omega-phase Ti, substitutional Zn atom (ZnTi) (11-fold site), 1-in-36 replacement
functional: DFT-r2SCAN
substitution energy E_sub: 0.01 eV

In6P5As (Pmm2), Al substituting for In (site 4 of 4), 1 in 12
functional: r2SCAN+D3(BJ)-ATM
remark: doubtful: it includes the strain energy of another functional's geometry
substitution energy E_sub: -0.60 eV